Simulation summary

At the HSE03 level, MoP (space group P-6m2) (+3% biaxial strain in the (11-20) plane) shows a lowest optical phonon at the zone centre (negative if imaginary) of 377.9 cm⁻¹. At the r2SCAN meta-GGA level, ordered Na0.6Li0.4I (space group Imm2) shows a lowest optical phonon at the zone centre (negative if imaginary) of 19.36 cm⁻¹, a mean electronic relative permittivity of 3.089 and a long-wavelength refractive index (mean over directions) of 1.758.